Task: estimate the HSE06 on r²SCAN+rVV10 geometries result for scandium substituting for gallium at the 180-degree domain wall on (11-20) in wurtzite GaN (armchair inversion domain boundary, defect charge state 0, one defect per 114 Å² of wall area, wall kept planar as it moves) (remark: not checked against measurements).
Answer: barrier for the wall to step through the defect (easier direction) 2.080 eV, barrier for the wall to step through the defect (harder direction) 2.080 eV, highest overall climb for the wall to pass the defect (easier direction) 2.375 eV, highest overall climb for the wall to pass the defect (harder direction) 2.387 eV and barrier for the same area of wall without the defect 2.262 eV